{"formula": "orthorhombic RhCo2", "sg": "Immm", "case": "(001) slab, 7.7 Å film", "xc": "GGA-PBEsol", "calculated band-gap energy [eV]": 0.0}
{"formula": "γ-MoNi3", "case": "(100) slab, 8.4 Å film", "xc": "r²SCAN", "calculated band-gap energy [eV]": 0.0}